The neutral point defect Va_{Sc} in C15 ScCo2 (24-atom cell, Sc-rich growth conditions) was studied in LDA (remark: doubtful: it includes the strain energy of another functional's geometry), where its E_form equals 3.82 eV.

The neutral point defect Va_{Ge} (site 4 of 4) in ordered GeS0.25Se0.75 (space group Pc, #7) (32-atom simulation cell, with respect to the elemental phases) was studied in vdW-DF-C09 (remark: doubtful: it includes the strain energy of another functional's geometry), where its E_form equals 1.63 eV.

Within r2SCAN, a neutral Ga vacancy (site 2 of 2) in CuGa5Te8 (space group P-42m) (28-atom cell, from the pure elements) is found to have an E_form of 2.28 eV.

The neutral point defect S_{Te} (site 1 of 6) in Cd5Zn2STe6 (space group P1, #1) (28-atom simulation cell, with respect to the elemental phases) was studied in SG4 (remark: doubtful: it includes the strain energy of another functional's geometry), where its E_form equals -0.26 eV.

Within PBEsol, the neutral point defect Va_{Zr} (14-fold site) in Zr6IrTe2 (space group P31m, #157) (27-atom simulation cell, with respect to the elemental phases) is found to have an E_form of 2.65 eV.

Within PET-OMat-S (machine-learned potential), the neutral point defect Fe_{Zr} in MgCu2-type ZrFe2 (24-atom cell, Fe-rich growth conditions) is found to have an E_form of 0.10 eV.

A neutral La vacancy (9-fold site) in La8PtGe5 (space group I-4) (28-atom cell, from the pure elements) was studied in SevenNet-0 (machine-learned potential), where its E_form equals 1.87 eV.

Within optB88-vdW, the neutral point defect Va_{S} (site 4 of 8) in NbW2SnS8 (space group P3m1, #156) (36-atom simulation cell, with respect to the elemental phases) (remark: doubtful: it includes the strain energy of another functional's geometry) is found to have an E_form of 2.82 eV.

A neutral O interstitial in EuFe4Al8 (space group I4/mmm) (26-atom cell, from the pure elements) was studied in r2SCAN (remark: doubtful: a label or description may not fit the structure that was computed), where its E_form equals -2.29 eV.

The neutral point defect Fe_{Zr} in Zr2Fe3Ni (space group R-3m, #166) (24-atom simulation cell, with respect to the elemental phases) was studied in PBEsol (remark: not the ground state), where its E_form equals 0.99 eV.

Within SCAN+rVV10, the neutral point defect Va_{Sn} in ZrSnPtS6 (space group Cm, #8) (36-atom simulation cell, with respect to the elemental phases) (remark: doubtful: it includes the strain energy of another functional's geometry) is found to have an E_form of 3.89 eV.

Within r2SCAN, a neutral In-on-Al antisite in ZrZnInAl (space group Pmmm) (32-atom cell, from the pure elements) is found to have an E_form of 0.32 eV.

Within MACE-MPA-0+D3(BJ) (machine-learned potential), the neutral point defect O_{i} in ordered In0.875Ga0.125As0.75Sb0.25 (space group Pm, #6) (32-atom simulation cell, with respect to the elemental phases) is found to have an E_form of -1.30 eV.

Within LDA, the neutral point defect Va_{Pb} (site 2 of 4) in ordered PbS0.75Se0.25 (space group Cmmm, #65) (32-atom simulation cell, with respect to the elemental phases) (remark: doubtful: it includes the strain energy of another functional's geometry) is found to have an E_form of 2.89 eV.

The neutral point defect Va_{Pt} in Pt6ZnSb (space group Fm-3m, #225) (32-atom simulation cell, with respect to the elemental phases) was studied in PET-MAD-S 1.6 (machine-learned potential), where its E_form equals 0.79 eV.

Within MS-B86bl, the neutral point defect O_{i} in TiMn2O6 (space group P-31m, #162) (27-atom simulation cell, with respect to the elemental phases) (remark: not the ground state; doubtful: it includes the strain energy of another functional's geometry) is found to have an E_form of 3.86 eV.